First-principles data

[TASK on r²SCAN+rVV10 geometries] shorted capacitor of polar (Pca21) Hf0.5Zr0.5O2 (001) on Ti-ended TiN(111) and under Au(111), 8 cation planes thick, ordered alloy, rock-salt TiN and fcc Au strained to fit the film, abrupt single-domain model, polarization counted from cubic fluorite, at the bottom electrode (remark: the same calculation in r2SCAN+rVV10 missed its lab check; an electrode reconstructed; includes any change in the interface's bonding): ferroelectric modulation of the electron barrier height (polarisation away from minus towards the electrode) = 1.00 eV
[LDA on r²SCAN+rVV10 geometries] orthorhombic (Pca2_1) ZrO₂(001) ferroelectric capacitor with Ti-terminated TiC(111) electrodes at zero bias, thickness: 8 cation planes, electrodes: TiC (B1) strained to the film, model: abrupt single-domain, P reference: cubic fluorite (remark: the same calculation in r2SCAN+rVV10 missed its lab check; includes any change in the interface's bonding): ferroelectric modulation of the electron barrier height (polarisation away from minus towards the electrode) = 0.11 eV
[r²SCAN+rVV10] ferroelectric Pca2_1 Hf₀.₅Zr₀.₅O₂(001) film sandwiched between Ir(110) electrodes under short-circuit conditions, t_FE = 8 cation layers, ordered alloy, Ir (FCC) strained to match the FE, single domain, abrupt metal/FE interfaces, P = 0 for cubic fluorite (remark: this method missed its lab check; includes any change in the interface's bonding): ferroelectric modulation of the electron barrier height (polarisation away from minus towards the electrode) = -0.36 eV, eff. screening length = -0.027 Å
[LDA on r²SCAN+rVV10 geometries] ferroelectric Pca2_1 ZrO₂(001) film sandwiched between Mo(110) electrodes under short-circuit conditions, 8 cation planes thick, bcc Mo strained to fit the film, abrupt single-domain model, polarization counted from cubic fluorite, with 1/2 H added for each outermost cation at its top interface, at the bottom electrode (remark: the same calculation in r2SCAN+rVV10 missed its lab check; includes any change in the interface's bonding): ferroelectric modulation of the electron barrier height (polarisation away from minus towards the electrode) = 0.01 eV
[PBEsol with a finer k-mesh on r²SCAN+rVV10 geometries] Pt(111)/w-AlN(0001)/Pt(111) capacitor in short circuit, 8 cation planes thick, fcc Pt strained to fit the film, abrupt single-domain model, with 1/3 N removed and 1/3 O added for each outermost cation at its top interface, at the top electrode (remark: the same calculation in r2SCAN+rVV10 missed its lab check; an electrode reconstructed; includes any change in the interface's bonding): ferroelectric modulation of the electron barrier height (polarisation away from minus towards the electrode) = 0.66 eV
[spin-polarized r²SCAN+rVV10 on geometries relaxed without spin] a shorted capacitor of tetragonal (P4mm) PbZr0.5Ti0.5O3 (001) between O-ended IrO2(101) electrodes, 11 cation planes thick, ending in (Zr,Ti)O2, ordered alloy, rutile IrO2 strained to fit the film, abrupt single-domain model (remark: the same calculation in r2SCAN+rVV10 missed its lab check; the electrode is strained by up to 5.9%; an electrode reconstructed; includes any change in the interface's bonding): ferroelectric modulation of the electron barrier height (polarisation away from minus towards the electrode) = 1.14 eV
[PBEsol with a finer k-mesh on r²SCAN+rVV10 geometries] wurtzite-phase AlN (0001) layer between two grounded Ti-terminated TiN (111) contacts, 8 cation planes thick, rock-salt TiN strained to fit the film, abrupt single-domain model, with 1 N added for each outermost cation at its top interface, at the bottom electrode (remark: the same calculation in r2SCAN+rVV10 missed its lab check; an electrode reconstructed; includes any change in the interface's bonding): ferroelectric modulation of the electron barrier height (polarisation away from minus towards the electrode) = -0.34 eV
[PBEsol on r²SCAN+rVV10 geometries] ferroelectric Pca2_1 HfO₂(111) film sandwiched between Ru(0001) electrodes under short-circuit conditions, 6 cation planes thick, hcp Ru strained to fit the film, abrupt single-domain model, polarization counted from cubic fluorite, with 1/2 F added for each outermost cation at its top interface, at the bottom electrode (remark: the same calculation in r2SCAN+rVV10 missed its lab check; includes any change in the interface's bonding): ferroelectric modulation of the electron barrier height (polarisation away from minus towards the electrode) = -0.16 eV
[LDA on r²SCAN+rVV10 geometries] short-circuited metal-ferroelectric-metal capacitor with (001)-oriented Pca21 Hf₀.₅Zr₀.₅O₂ and RuAl(110) electrodes, 8 cation planes thick, ordered alloy, CsCl-type RuAl strained to fit the film, abrupt single-domain model, polarization counted from cubic fluorite, with 1 O removed for each outermost cation at its top interface, at the bottom electrode (remark: the same calculation in r2SCAN+rVV10 missed its lab check; a band edge may be pinned at the Fermi level; includes any change in the interface's bonding): ferroelectric modulation of the electron barrier height (polarisation away from minus towards the electrode) = -0.32 eV
[spin-polarized r²SCAN+rVV10 on geometries relaxed without spin] orthorhombic (Pca2_1) Hf₀.₅Zr₀.₅O₂(001) ferroelectric capacitor with Ti-terminated TiN(111) electrodes at zero bias, 8 cation planes thick, ordered alloy, rock-salt TiN strained to fit the film, abrupt single-domain model, polarization counted from cubic fluorite, with 1/6 O added for each outermost cation at its top interface, at the bottom electrode (remark: the same calculation in r2SCAN+rVV10 missed its lab check; sensitive to spin; includes any change in the interface's bonding): ferroelectric modulation of the electron barrier height (polarisation away from minus towards the electrode) = 0.51 eV
[PBEsol on r²SCAN+rVV10 geometries] orthorhombic (Pca2_1) Hf₀.₅Zr₀.₅O₂(001) ferroelectric capacitor with N-terminated VN(111) electrodes at zero bias, ordered alloy, 8 cation layers thick, VN (NaCl structure) strained to the film's in-plane lattice, single-domain state, abrupt interfaces, polarization zero at cubic fluorite (remark: the same calculation in r2SCAN+rVV10 missed its lab check; an electrode reconstructed; sensitive to spin; includes any change in the interface's bonding): ferroelectric modulation of the electron barrier height (polarisation away from minus towards the electrode) = -1.42 eV
[PBEsol with a finer k-mesh on r²SCAN+rVV10 geometries] Au(111)/w-Ga₀.₆₇Sc₀.₃₃N(0001)/Au(111) capacitor in short circuit, MFM stack with abrupt interfaces, single-domain FE of 8 cation layers, lower-fraction cation in ordered zigzag chains, FCC gold strained to the FE lattice (remark: the same calculation in r2SCAN+rVV10 missed its lab check; includes any change in the interface's bonding): ferroelectric modulation of the electron barrier height (polarisation away from minus towards the electrode) = 0.50 eV
[PBEsol with a finer k-mesh on r²SCAN+rVV10 geometries] short-circuited metal/ferroelectric/metal stack of wurtzite Al₀.₆₇Sc₀.₃₃N (0001) on Pt(111), topped by Pd(111), 8 cation planes thick, ordered alloy with zigzag chains of the rarer cation, fcc Pt and fcc Pd strained to fit the film, abrupt single-domain model, at the top electrode (remark: the same calculation in r2SCAN+rVV10 missed its lab check; includes any change in the interface's bonding): ferroelectric modulation of the electron barrier height (polarisation away from minus towards the electrode) = 0.23 eV
[LDA on r²SCAN+rVV10 geometries] a shorted capacitor of polar (Pca21) Hf0.5Zr0.5O2 (001) between Si-ended CoSi2(001) electrodes, 8 cation planes thick, ordered alloy, fluorite-type CoSi2 strained to fit the film, abrupt single-domain model, polarization counted from cubic fluorite, with 1/2 N added for each outermost cation at its top interface, at the bottom electrode (remark: the same calculation in r2SCAN+rVV10 missed its lab check; the electrode is strained by up to 5.1%; includes any change in the interface's bonding): ferroelectric modulation of the electron barrier height (polarisation away from minus towards the electrode) = -0.09 eV
[RPBE on r²SCAN+rVV10 geometries] metal-ferroelectric-metal stack of (001)-oriented P4mm BaTiO₃ and Pt(001) electrodes at zero bias, film thickness 25 cation layers, ending in BaO, Pt (fcc) electrodes matched to the film's in-plane lattice, ideal abrupt monodomain model (remark: the same calculation in r2SCAN+rVV10 missed its lab check; includes any change in the interface's bonding): ferroelectric modulation of the electron barrier height (polarisation away from minus towards the electrode) = -0.43 eV
[r²SCAN+rVV10] ferroelectric Pca2_1 HfO₂(001) film sandwiched between W(110) electrodes under short-circuit conditions, 8 cation planes thick, bcc W strained to fit the film, abrupt single-domain model, polarization counted from cubic fluorite, with 1/2 N added for each outermost cation at its top interface, at the top electrode (remark: this method missed its lab check; includes any change in the interface's bonding): ferroelectric modulation of the electron barrier height (polarisation away from minus towards the electrode) = 0.00 eV, eff. screening length = 0.000 Å